When a Zr atom (bonded to 6 O at 2.13 to 2.74 Å; 1.7 Å from the defect's centre; 3.8 Å into the orthorhombic Hf0.5Zr0.5O2 from the interface) at an O vacancy (charge -2; 3.0 Å into the orthorhombic Hf0.5Zr0.5O2 from the interface) in a stack of orthorhombic Hf0.5Zr0.5O2(100) on amorphous SiO2 is calculated with PBEsol ΔSCF on HSE06 geometries (remark: atoms' shifts narrowly missed their lab check; one small model of the interface; the alloy is an ordered stand-in), the Zr 3d core-level shift (CLS) referenced to the same atom in the defect-free cell is -2.01 eV, the initial-state contribution to the Zr 3d core-level shift relative to the same atom without the defect is -1.03 eV and the final-state contribution to the Zr 3d core-level shift relative to the same atom without the defect is -0.98 eV.